Computed values

Task: estimate the r2SCAN result for Cs2Cu2TiSe4 (P42/mcm).
Answer: incompressibility 31 GPa

Q: What does HSE06 give for SrCu2S2 (I41/amd)?
A: The HSE06 lattice thermal conductivity in the a direction at 300 K from the phonon BTE is 1.49 W m-1 K-1, the κ_L along b at 300 K (BTE, HSE06) is 1.49 W m-1 K-1, the κ_L,c (300 K, BTE, HSE06) is 1.49 W m-1 K-1, the phonon mean free path at which the normalized cumulative κ_L reaches 0.5 (BTE with HSE06, T = 300 K) is 10.8 nm, the isotropic average of κ_l at 300 K in the absence of isotopic disorder (HSE06 Boltzmann transport calculation) is 1.50 W m-1 K-1 and the 4ph share of the total scattering rate of heat-carrying phonons at 300 K (HSE06 phonon BTE) is 23.0 %.

Q: What does r2SCAN give for the (10-13) surface plane of ScHfN (P3m1)?
A: The surface formation energy is 1.8 J m-2.

Task: estimate the r2SCAN result for CaEuTbNbO6 (P-1) (remark: without scattering by spins).
Answer: r2SCAN phonon thermal conductivity in the a direction at 300 K from Boltzmann transport theory 2.13 W m-1 K-1, BTE-calculated b-direction phonon thermal conductivity κ_ph at 300 K in r2SCAN 2.16 W m-1 K-1, c-axis lattice thermal conductivity at 300 K from the Boltzmann transport equation with r2SCAN 2.29 W m-1 K-1, average LTC at 300 K excluding isotope scattering, from r2SCAN Boltzmann transport calculations 2.19 W m-1 K-1 and r2SCAN-BTE phonon thermal conductivity at 300 K, maximised over all directions 2.35 W m-1 K-1

Q: What does r2SCAN give for BaZnOTe (P63mc)?
A: The mean atomic volume is 26 A^3/atom.

Q: What does perturbation theory (r2SCAN) give for ordered ZnTe0.25S0.75 (Pmn21) (temperature: 600, bands: hse06, carriers: holes, doping: 19)?
A: The electronic relative permittivity ε_el provided to AMSET is 6.0.

Q: What does r2SCAN give for the (10-10) surface plane of GdRu3B2 (P6/mmm)?
A: The surface formation energy is 2.3 J m-2.

Q: What does r2SCAN give for Na5UO5 (C2/m)?
A: The computed E_g (direct) is 0.85 eV.

Q: What does r2SCAN give for RuTaO4 (I41md)?
A: The mean atomic volume is 11 A^3/atom.

Q: What does HSE06 give for Cu2ZnSnTe3Se (P1)?
A: The formation energy is -0.4 eV atom⁻¹.

Q: What does r2SCAN give for CeAu2Al2 (P4/nmm)?
A: The crystal density is 9.57 g/cm³, the energy relative to the most stable decomposition products is -45 meV atom⁻¹, the cohesive energy (E_coh) is 4.39 eV atom⁻¹ and the density of states at the Fermi energy is 0.55 per eV per atom.

Q: What does Boltzmann equation in r2SCAN+U give for Zn2CoTeO6 (C2/c)?
A: The relative contribution of phonon coherences to the lattice thermal conductivity at 300 K (BTE, r2SCAN+U) is 3.03 % and the mean fractional linewidth ⟨Γ/ω⟩ at T = 300 K from the r2SCAN+U phonon Boltzmann equation is 1.73 %.

Task: estimate the r2SCAN result for AgIn2AsSe2 (I-4m2).
Answer: crystal density 5.59 g/cm³, energy relative to the most stable decomposition products 10 meV atom⁻¹ and cohesive energy (E_coh) 3.08 eV atom⁻¹

Task: estimate the r2SCAN result for Mn4Fe3Al (Fmmm).
Answer: formation energy 0.0 eV atom⁻¹

Q: What does r2SCAN give for Y6In3O2 (I4/mmm)?
A: The magnetic moment is 0.0 μB/atom.

Q: What does r2SCAN give for the (101) surface of NaMg(SO4)F·2H2O (P21/m)?
A: The surface formation energy is 0.3 J m-2.